* moly disilicide, (100)-cut slab, about 8 Å thick, with Nb for the outermost Mo: DFT (PBE) DOS within ~0.2 eV of E_F 0.625 states/eV per atom, largest atomic spin magnetic moment 0.001 μ_B
* Al3PAs2 (Cm), neutral Al vacancy (site 4 of 6), 36-atom cell, from the pure elements: DFT (PBE) defect formation enthalpy ΔH_f 4.27 eV
* LiBeIrCu (F-43m): SevenNet-l3i5 (machine-learned potential) average volume per atom 11.0 A^3/atom
* TiSnS2Se2 (P2/m), sheet, 1 layer: DFT-LDA electron work function 5.96 eV
* CuZnSe2 (R3m): SevenNet-0 (machine-learned potential) VRH shear modulus G 12.49 GPa, E_VRH 35.06 GPa, stiffness matrix element C11 83.13 GPa, stiffness matrix element C12 52.87 GPa, stiffness matrix element C13 46.25 GPa, stiffness matrix element C33 85.71 GPa
* lithium indate (R-3m), N_O defect, 1 in 14: DFT (PBEsol) M_tot per cell 1 μ_B, largest atomic spin magnetic moment 0.464 μ_B
* WMo₂S₃Se₃ (Cm): SevenNet-l3i5+D3(BJ) (machine-learned potential) minimum optical phonon frequency ω_min at the Γ point (imaginary modes negative) 80.79 1/cm
* gamma-lithium metaaluminate(0 0 1) slab, 6.3 Å film: PBE+D3(BJ) ionization potential (IP) 6.31 eV
* quartz (silicon(IV) oxide) (P3₁21), (0001) surface, 9.1 Å film: PBE+D3 CBM depth below vacuum 4.76 eV; vs observed: SiO2 (phase not stated): electron affinity 0.9 eV
* Ga₅P₄As (Cm): DFT-LDA (remark: doubtful: it includes the strain energy of another functional's geometry) formation energy from the elements -0.36 eV atom⁻¹
* GaBAs₂(11-20) slab (P3m1), 3.7 Å film: DFT (PBE) CBM depth below vacuum 3.99 eV
* InGaPAs(11-20) slab (R3m), 10.3 Å film: SCAN (remark: doubtful: it includes the strain energy of another functional's geometry) specific surface energy 0.63 J/m2
* CuAu-ordered AlGaN₂: CHGNet 0.3.0 (machine-learned potential) energy of mixing ΔE_mix (reference states: GaN and AlN, both in space group F-43m) -16.51 meV per atom
* Ta₄NbVC₂N₄ (P3m1): SCAN (remark: doubtful: it includes the strain energy of another functional's geometry) formation energy from the elements -0.94 eV atom⁻¹
* MoReS₄ (Pmma), free-standing 2D crystal, 2 layers: PBE+D3(BJ) energy of cleavage 0.60 J/m2
* In₃GaTe₄(1 0 0) slab (I-42m), 16.4 Å film: DFT (PBE) (remark: doubtful: it includes the strain energy of another functional's geometry) specific surface energy 0.14 J/m2
* ZrTiPt₂Si₄ (Pm): DFT (PBE) DOS within ~0.4 eV of E_F 0.470 states/eV per atom
* LaNi₂P₂(1 0 0) slab (I4/mmm), 8.0 Å film: DFT (PBEsol) DOS within ~0.2 eV of E_F 0.736 states/eV per atom
* In₃Al₂P₅ (Imm2), neutral V_Al defect, 30-atom cell, from the pure elements: PBE+D3 (remark: doubtful: it includes the strain energy of another functional's geometry) defect formation enthalpy ΔH_f 4.88 eV
* Hf2ZrSe6 (R-3), sheet, 1 layer: PBE+D3(BJ) CBM depth below vacuum 5.03 eV
* CaH₂O₂ (P-3m1), free-standing 2D crystal, 3 layers: vdW-DF-cx ionization potential (IP) 4.84 eV
* ZrSeTe (P3m1), neutral V_Se defect, 27-atom cell: SCAN DOS within ~0.4 eV of E_F 0.327 states/eV per atom
* Mg₃Zn₂O₅(0 0 1) slab (Immm), 22.7 Å film: DFT (PBE) nearest-neighbor distance averaged over all atoms 2.104 Å, vertical distance between the film's topmost and bottommost nuclei 21.00 Å, minimum distance between any two atoms 2.029 Å
* KNO3 (R3m), Sr substituting for K, 1 in 7: r2SCAN meta-GGA M_tot per cell 0.999 μ_B, largest atomic spin magnetic moment 0.120 μ_B